Simulation summary

## SrCa2Ag2 (Cmmm)
r2SCAN results
density: 3.92 g/cc
energy relative to competing phases: 17 meV atom⁻¹
cohesion energy: 2.58 eV per atom
D(E_F): 0.72 per eV per atom

## CsNiO₂ (cesium nickel oxide) (Cmcm, orthorhombic)
r2SCAN results
density: 4.39 g/cc
energy relative to competing phases: 28 meV atom⁻¹
cohesion energy: 4.05 eV per atom
D(E_F): 0.26 per eV per atom

## sodium yttrium chloride (R3̄, rhombohedral)
r2SCAN+rVV10 results
density: 2.38 g/cc
energy relative to competing phases: 15 meV atom⁻¹
cohesion energy: 3.92 eV per atom

## ThAsSe (P4/nmm)
r2SCAN+rVV10 results
density: 8.86 g/cc
energy relative to competing phases: 7 meV atom⁻¹
cohesion energy: 5.70 eV per atom
D(E_F): 0.33 per eV per atom